Simulation summary

Q: What does PBEsol give for S segregant at the Ta-terminated Cu(111)/WC-type TaN(0001) coincidence interface (one solute atom per 0.66 nm², with TaN strained -0.6% and -0.6% to fit a 4:3 surface-cell match at 30° rotation) (remark: the same calculation in r2SCAN missed its lab check; an idealized interface, with no sites tried inside the TaN; the conductor would break within itself first)?
A: The Rice-Wang change in the work of separation per solute atom (negative if embrittling) (solute on the TaN fracture surface) is -3.46 eV.

Task: estimate the RPBE//rev-vdW-DF2 result for the reaction cyclo[CH(Si)CHCHCHCH]* → (Cp)* + Si* on Si-terminated hexagonal MoSi2(10-11).
Answer: activation barrier from the adsorbed reactant 1.02 eV

Task: estimate the HSE06 on r²SCAN+rVV10 geometries result for a free-standing (011) film of 7 cation layers cut from monoclinic (P21/c) ZrO2 (bare) (remark: not checked against measurements; the k-mesh can miss a band edge).
Answer: ionisation energy (face with the higher vacuum level) 7.11 eV, ionisation energy (face with the lower vacuum level) 6.70 eV, electron affinity (face with the higher vacuum level) 2.09 eV, electron affinity (face with the lower vacuum level) 1.68 eV and theoretical band gap (counting any surface states) 5.02 eV

Task: estimate the r²SCAN+rVV10 result for the reaction Si-N + NH3 → Si-NH2 + H-N of one molecule with one Si-N bond in amorphous SiBCN with 8% H (modelled as Si28B24N54C8H10) (at one 1.71 Å bond picked for a low transition state, with the attacked Si bonded to 2 N and 1 C, and the leaving N to 3 Si at angles of 112° and 114° to the bond, with the molecule beside it, before it reacts) (remark: the glass is a bond-switching model).
Answer: distance from the attacked Si to the leaving N 1.75 Å, distance from the attacked Si to the molecule's N 1.86 Å, distance from the molecule's N to the transferred H 1.02 Å and distance from the leaving N to the transferred H 2.77 Å

Q: What does LAK on r²SCAN geometries give for an O atom (bonded to 1 In and 2 Zn at 1.87 to 2.07 Å) in InGaZnO4 (amorphous, quench rate = 3 K/ps) (non-defective cell, melt-quench realization 1) (remark: such values missed their lab check; a learned potential made the glass)?
A: The quadrupole coupling C_Q of ¹⁷O is 3.14 MHz.

Q: What does PBEsol on r²SCAN geometries give for an N vacancy (in the electrode's outer plane; nearest its centre are Ti at 2.1 Å, Ti at 2.2 Å and Ti at 2.3 Å) in a stack of TiN(001)/m-HfO2(010)/TiN(001) (+3.7 O/nm²) (remark: atoms' shifts narrowly missed their lab check; one small model of the interface)?
A: The initial-state Ti 2p binding-energy shift caused by the defect (one atom 2.1 Å from the defect's centre) is -0.14 eV, the initial-state Ti 2p binding-energy shift caused by the defect (one atom 2.2 Å from the defect's centre) is -0.40 eV, the initial-state Ti 2p binding-energy shift caused by the defect (mean over 2 atoms 2.3 Å from the defect's centre, the lower in value of 2 sorts there) is -0.39 eV, the initial-state Ti 2p binding-energy shift caused by the defect (one atom 2.3 Å from the defect's centre, the higher in value of 2 sorts there) is -0.31 eV, the initial-state O 1s binding-energy shift caused by the defect (one atom 2.8 Å from the defect's centre) is 0.08 eV and the initial-state O 1s binding-energy shift caused by the defect (one atom 2.9 Å from the defect's centre) is 0.03 eV.

Q: What does rev-vdW-DF2 give for a 5-layer stack of MoS2 in AbA BcB CaC BcB CaC stacking (stacking listed bottom to top, anions in uppercase) (remark: not checked against measurements)?
A: The mean electrostatic potential at layer 2's atoms minus layer 1's (from the bottom) is -52.9 mV, the mean electrostatic potential at layer 3's atoms minus layer 2's (from the bottom) is -61.3 mV, the mean electrostatic potential at layer 4's atoms minus layer 3's (from the bottom) is 60.0 mV and the mean electrostatic potential at layer 5's atoms minus layer 4's (from the bottom) is -70.0 mV.

Q: What does PBE0-D3(BJ)//ωB97X-D3(BJ) give for the gas-phase reaction RuO4 + B(OH)(OSiH3)2 → RuO3(OB(OSiH3)2)(OH) (second reactant: a molecular model of boron's hydroxyl; surface modeled: silica) (remark: not checked against measurements; a species has a lower, rearranged form)?
A: The reaction enthalpy at 298 K is 110.3 kJ/mol.

Task: estimate the r²SCAN+rVV10 result for the etch step (*NH)2(*O)SiF + HF(g) + H2O(g) → (*NH)2SiF2 + *OH + H2O(g) (HF breaking the Si-O back bond, with H2O as the proton's relay) on amorphous Si2N2O with 1.7 NH2, 3.4 OH and 3.4 NH per nm² (at the Si that starts bonded to F at 1.59, O at 1.64, N at 1.69 and N at 1.71 Å, whose 1.64 Å bond breaks, 1.18 nm² cell) (remark: not checked against measurements; one patch of a glass that a learned potential made; one site of one small amorphous model; the surface is metastable, as it has a lower form).
Answer: co-adsorption energy of both molecules before reaction (negative if bound) -1.29 eV

Q: What does r²SCAN-D4//ωB97X-D3(BJ) give for the gas-phase electron-impact dissociative ionization e + BH3(CO) → BH3⁺ + CO + 2e (remark: not checked against measurements)?
A: The thermochemical threshold energy at 0 K is 13.19 eV.

Task: estimate the r²SCAN with spin–orbit coupling + Boltzmann transport with a constant mean free path result for Zr5AgSb3 [P63/mcm, hexagonal] (r2SCAN lattice parameters and atomic positions) (remark: not checked against measurements).
Answer: transverse orbital magnetoresistance Δρ/ρ (averaged over three axes, with field times mean free path at 100 T nm) 3.3 %, transverse orbital magnetoresistance Δρ/ρ (averaged over three axes, with field times mean free path at 1000 T nm) 66 %, longitudinal orbital magnetoresistance Δρ/ρ (averaged over three axes, with field times mean free path at 100 T nm) 1.3 % and longitudinal orbital magnetoresistance Δρ/ρ (averaged over three axes, with field times mean free path at 1000 T nm) 20 %

Task: estimate the ωB97X-D3(BJ) result for the reactant complex of the gas-phase abstraction Ni(tmeda)Cl2 + SiH3 → Ni(tmeda)Cl + SiH3Cl (doublet; tmeda: tetramethylethylenediamine).
Answer: net spin population on the first reactant's atoms 1.15

Q: What does ωB97M-V//ωB97X-D3(BJ) give for gaseous MoO(NH2) (name: amidooxomolybdenum) (remark: not checked against measurements)?
A: The vertical ionization energy is 7.66 eV, the adiabatic ionization energy is 7.54 eV, the vertical electron affinity is 0.86 eV, the adiabatic electron affinity is 0.94 eV and the anion vertical detachment energy is 0.94 eV.

Q: What does r²SCAN+rVV10 give for interstitial P in monoclinic As2Se3 [P21/c]?
A: The distance from the P atom to its nearest neighbour, Se (charge +3) is 2.36 Å, the distance from the P atom to its nearest neighbour, Se (charge +1) is 2.25 Å, the distance from the P atom to its nearest neighbour, Se (charge 0) is 2.15 Å, the distance from the P atom to its nearest neighbour, Se (charge -1) is 2.20 Å and the distance from the P atom to its nearest neighbour, As (charge -3) is 2.31 Å.

Task: estimate the HSE06 ΔSCF on r²SCAN+rVV10 geometries result for a surface Al atom (bonded to 3 O, and to S of the adsorbate; 0.2 Å below the adsorbate-free surface's top heavy atom) beside intact adsorbed H2S on clean surface of Al2O3 in the amorphous phase (adsorbate coverage of 0.90 per nm²) (remark: its lab check passed, but had no case like this; one small patch, and a learned potential made the glass; at best metastable, as a reacted form is lower).
Answer: core-level Al 2p3/2 binding-energy shift (relative to the substrate's own line) -0.53 eV

Task: estimate the r2SCAN result for polar orthorhombic (Pca21) Hf0.5Zr0.5O2 with Ce on 6.25% of the cation sites ((001) film at -3% biaxial strain, one quasi-random Hf15Zr15Ce2O64 cell, uniform polarization reversal with oxygen crossing the cation planes, through Pbcm) (remark: not checked against measurements).
Answer: switching barrier 114.8 meV per formula unit, energy of the reversed state relative to the start, with the dopants left in place -0.4 meV per formula unit and spontaneous polarization (half the charge switched along c) 67.7 μC/cm²